Simulation summary

rev-vdW-DF2 gives solid Ga(PMe3)H3 (molecular crystal, space group P21/m, 2 formula units per primitive cell) (remark: this method missed its lab check on differences between like compounds) a change in zero-point energy on sublimation of -4.8 kJ/mol.
HSE06 on r2SCAN+rVV10 geometries gives a freestanding HfO₂ membrane with (110) faces and 6 cation layers, derived from the tetragonal P42/nmc polymorph (HCl adsorbed on both surfaces at 2 per 26 Å² each, indexed to lattice parameters 3.6, 3.6 and 5.2 Å) (remark: this method missed its lab check; it may have no barrier to the lower form; sensitive to the arrangement of H; only metastable; the k-mesh can miss a band edge) an ionisation energy (from the bulk band edge, mean of both faces) of 9.66 eV.
r2SCAN+rVV10 gives a Cl atom (in ClSi; bonded to Si) of reacted SiH3Cl (split into ClSi (on Ir) and 3 × H (on Ir)) on clean Ir(111) (at a coverage of 0.98/nm²) (remark: other products may be lower) a bond length Cl-Si of 2.02 Å and a height above the adsorbate-free surface's top heavy atom of 3.8 Å.
r2SCAN+rVV10 gives the reaction Ta-O-H* + Hf(NMe2)4 → Ta-O-Hf(NMe2)3* + HNMe2 (next cycle's ligand exchange; following O-H* + TaCl5 → O-TaCl4* + HCl and then O-TaCl4* + H2O → O-TaCl3(OH)* + HCl and then O-TaCl3(OH)* + H2O → O-TaCl2(OH)2* + HCl and then O-TaCl2(OH)2* + H2O → O-TaCl(OH)3* + HCl and then O-TaCl(OH)3* + H2O → O-Ta(OH)4* + HCl; the grafted Ta is bonded to one O and one OH of the surface) on SiO₂(101) surface (α-cristobalite) bearing 4.9 OH/nm² as single silanols (1.63 nm² surface cell) (remark: this method missed its lab check on barriers; no saddle was found) an activation barrier (from the start of the path) of 0.00 eV and an overall barrier (largest rise from any state to a later one, desorption included) of 0.82 eV.
ωB97X-D3(BJ) gives gaseous Mo(iPrCp)H⁻ (sextet, anion of: hydrido(isopropylcyclopentadienyl)molybdenum) (remark: a ground state's spin is unsure) a zero-point energy of 4.675 eV.
CCSD(T)//ωB97X-D3(BJ) gives the reaction BCl(OH)(g) + e⁻ → BCl⁺(g) + OH(g) + 2e⁻ (remark: not checked against measurements) a thermochemical threshold energy at 0 K of 14.47 eV.
r2SCAN+rVV10 predicts that wurtzite GaN with Ca on 8.33% of the cation sites and Hf on 8.33% of the cation sites ((0001) film at +2% biaxial strain, one quasi-random Ga40Ca4Hf4N48 cell) has a volume per cation site of 24.68 Å³, a c/a ratio of 1.547, a mean internal parameter u of 0.3884 and a mean in-plane stress (positive if tensile) of 6.6 GPa.
ωB97M-V//ωB97X-D3(BJ) predicts that the gas-phase dissociation NOI⁻ (in loosely held pieces) → NO + I⁻ (remark: not checked against measurements) has a dissociation energy at 0 K of 0.13 eV.
PBEsol on HSE06 geometries predicts that Fe at an interstitial site (Feᵢ) in gallium(III) nitride (charge +1, spin 3/2, about C3v symmetry, nucleus: Ga with 4 N at 1.92 to 2.01 Å and 1 Fe at 2.53 Å, 2.53 Å from the atom with the most spin, mean of 3 alike) (remark: the isotropic part lacks core polarization) has an isotropic ⁶⁹Ga hyperfine coupling a of -3.20 MHz and an axial ⁶⁹Ga hyperfine coupling b (A∥ = a + 2b) of -0.67 MHz.
PBE0-D3(BJ)//ωB97X-D3(BJ) gives the reactant complex of the gas-phase ligand exchange Ir(MeCp)(chd) + AlH3 → IrH(chd) + AlH2(MeCp) (singlet; chd: 1,3-cyclohexadiene) (remark: not checked against measurements) an enthalpy at 298 K relative to the separated reactants of -61.2 kJ/mol.
vdW-DF2 predicts that SiMe3F adsorbed on Ru(0001), with a full layer of H in fcc hollows (intact molecule, surface coverage 0.99 nm^-2) (remark: not checked against measurements) has an adsorption energy (negative if bound) of -0.34 eV.
LAK gives C1 P1 V3 in Cmcm (r2SCAN-relaxed structure, a < c < b) a ballistic conductance per area (across the (001) plane) of 0.758 ×10¹⁵ S/m², a ballistic conductance per area (across the (100) plane) of 0.672 ×10¹⁵ S/m², a ballistic conductance per area (across the (010) plane) of 0.449 ×10¹⁵ S/m², a ballistic conductance per area (across the (110) plane) of 0.652 ×10¹⁵ S/m², a ballistic conductance per area (across the (101) plane) of 0.710 ×10¹⁵ S/m² and a ballistic conductance per area (across the (011) plane) of 0.675 ×10¹⁵ S/m².